First-principles data

| Formula | Case | Method | Remark | Bader charge on N in the core-hole state, including the charge of the hole [e] | Adsorbate's uptake of Bader electrons in response to core ionisation (overstates the charge transfer) |
|---|---|---|---|---|---|
| 1 ML H(fcc)/Ru(0001) | N atom (in C8H25N4Ti, which has no bond to the surface; bonded to H, 2 C and Ti) of reacted Ti(NMe2)4 (turned into C8H25N4Ti (with H from the slab, with no bond to the surface)), adsorption density 0.99 nm⁻² | r2SCAN on r2SCAN+rVV10 geometries | other products may be lower; the hole is probably overscreened in this small cell; a charge-transfer final state, so the main line may lie higher | -1.23 | 0.60 |